First-principles data

Calculations on the (11-20) face of η-Ti3N2 [R-3m] (7.5 Å slab) with r²SCAN yield a nearest-neighbor distance averaged over all atoms of 1.982 Å, a distance between the top and bottom atomic planes of the slab of 5.863 Å and a minimum distance between any two atoms of 1.892 Å.

With PBEsol+SOC, we obtain for the (101) surface of NdZnAsO [P4/nmm] (3.6 Å film) a maximum atom-resolved spin moment of 2.851 μ_B and a magnitude of the largest atomic orbital magnetic moment of 1.695 μ_B.